{"compound": "B at the Σ13(431)[-111] symmetric tilt GB in bcc W", "system": "with 0.98 solute atoms per square nanometre", "method": "r²SCAN", "remark": "this method missed its lab check", "segregation energy at the most stable site, relative to the most stable site in bulk W (negative = bound) [eV]": -3.31}